First-principles data

gaseous TiCl3(OEt), name: trichloro(ethoxo)titanium by ωB97X-D3(BJ) → Hirshfeld charge of the titanium atom 0.49 e, Hirshfeld charge on each Cl atom -0.16 e, Hirshfeld partial charge of the ethoxo group -0.02 e
gaseous TiMeF2⁻, triplet, anion of: difluoro(methyl)titanium by ωB97X-D3(BJ) (remark: a ground state's spin is unsure) → Hirshfeld charge of the titanium atom 0.18 e, Hirshfeld charge on the CH₃ ligand -0.41 e, Hirshfeld charge on each F atom -0.38 e, Ti Hirshfeld spin population 1.89, Hirshfeld spin population on CH₃ 0.08, integrated spin density on each F atom (Hirshfeld partitioning) 0.01
gaseous TiCl3(OtBu)⁺, doublet, cation of: (tert-butoxo)trichlorotitanium by ωB97X-D3(BJ) (remark: the ion is at best metastable) → Hirshfeld charge of the titanium atom 0.53 e, least positive Hirshfeld charge at a single Cl center -0.05 e, Hirshfeld charge of the most positive chlorine atom -0.03 e, Hirshfeld charge of the tert-butoxy group 0.59 e, Ti Hirshfeld spin population 0.01, minimum Cl atomic spin population (Hirshfeld) 0.00
gaseous Ti(OEt)⁺, triplet, cation of: ethoxotitanium by ωB97X-D3(BJ) → Hirshfeld charge of the titanium atom 1.00 e, Hirshfeld partial charge of the ethoxo group 0.00 e, Ti Hirshfeld spin population 2.00, Hirshfeld spin on the OEt group 0.00
gaseous Ti(MeCp)I3, name: triiodo(methylcyclopentadienyl)titanium by ωB97X-D3(BJ) → Hirshfeld charge of the titanium atom 0.21 e, total Hirshfeld charge of the CH₃C₅H₄ fragment 0.17 e, Hirshfeld charge on each I atom -0.13 e
gaseous TiH2F⁺, triplet, rearranged, cation of: fluorodihydridotitanium by ωB97X-D3(BJ) → Hirshfeld charge of the titanium atom 1.03 e, Hirshfeld charge on each H atom 0.10 e, Hirshfeld charge of the fluorine atom -0.22 e, Ti Hirshfeld spin population 1.92, integrated spin density on each H atom (Hirshfeld partitioning) 0.03, F Hirshfeld spin population 0.02
gaseous TiF4(thf)⁻, doublet, anion of: tetrafluoro(tetrahydrofuran)titanium by ωB97X-D3(BJ) → Hirshfeld charge of the titanium atom 0.41 e, least positive Hirshfeld charge at a single F center -0.38 e, Hirshfeld charge of the most positive fluorine atom -0.34 e, Hirshfeld charge on the tetrahydrofuran ligand 0.00 e, Ti Hirshfeld spin population 0.90, minimum F atomic spin population (Hirshfeld) 0.01
gaseous TiCp(NMe2)3⁺, doublet, cation of: (cyclopentadienyl)tris(dimethylamido)titanium by ωB97X-D3(BJ) → Hirshfeld charge of the titanium atom 0.43 e, Hirshfeld fragment charge of Cp 0.17 e, minimum Hirshfeld fragment charge q(NMe₂) of one dimethylamido ligand 0.01 e, highest charge on one dimethylamino ligand from Hirshfeld population analysis 0.35 e, Ti Hirshfeld spin population -0.05, Hirshfeld spin population of the cyclopentadienyl (Cp) group 0.07
gaseous TiF3Cl⁺, doublet, cation of: chlorotrifluorotitanium by ωB97X-D3(BJ) → Hirshfeld charge of the titanium atom 0.94 e, Hirshfeld charge on each F atom -0.12 e, Hirshfeld charge of the chlorine atom 0.43 e, Ti Hirshfeld spin population 0.02, integrated spin density on each F atom (Hirshfeld partitioning) 0.00, Cl Hirshfeld spin population 0.96
gaseous TiMeCl2⁻, triplet, anion of: dichloro(methyl)titanium by ωB97X-D3(BJ) → Hirshfeld charge of the titanium atom 0.17 e, Hirshfeld charge on the CH₃ ligand -0.37 e, least positive Hirshfeld charge at a single Cl center -0.42 e, Hirshfeld charge of the most positive chlorine atom -0.39 e, Ti Hirshfeld spin population 1.88, Hirshfeld spin population on CH₃ 0.05
gaseous TiOF⁻, triplet, anion of: fluorooxotitanium by ωB97X-D3(BJ) (remark: a ground state's spin is unsure) → Hirshfeld charge of the titanium atom -0.02 e, Hirshfeld charge of the oxygen atom -0.58 e, Hirshfeld charge of the fluorine atom -0.40 e, Ti Hirshfeld spin population 2.01, O Hirshfeld spin population -0.03, F Hirshfeld spin population 0.02
gaseous TiF2(OH)⁻, singlet, anion of: difluoro(hydroxo)titanium by ωB97X-D3(BJ) → Hirshfeld charge of the titanium atom 0.08 e, Hirshfeld charge on each F atom -0.36 e, Hirshfeld partial charge of the OH fragment -0.35 e
gaseous TiCl2(NH2)⁺, singlet, cation of: amidodichlorotitanium by ωB97X-D3(BJ) → Hirshfeld charge of the titanium atom 0.84 e, Hirshfeld charge on each Cl atom 0.01 e, net Hirshfeld charge on the amido (NH2) group 0.13 e
gaseous TiCpH3⁺, doublet, rearranged, cation of: (cyclopentadienyl)trihydridotitanium by ωB97X-D3(BJ) → Hirshfeld charge of the titanium atom 0.66 e, Ti Hirshfeld spin population 0.93
gaseous TiI2⁻, quartet, anion of: titanium diiodide by ωB97X-D3(BJ) (remark: a ground state's spin is unsure) → Hirshfeld charge of the titanium atom -0.11 e, Hirshfeld charge on each I atom -0.44 e, Ti Hirshfeld spin population 2.84, integrated spin density on each I atom (Hirshfeld partitioning) 0.08
gaseous TiCpMe2⁺, singlet, cation of: (cyclopentadienyl)dimethyltitanium by ωB97X-D3(BJ) → Hirshfeld charge of the titanium atom 0.68 e, Hirshfeld fragment charge of Cp 0.34 e, Hirshfeld charge per methyl ligand -0.01 e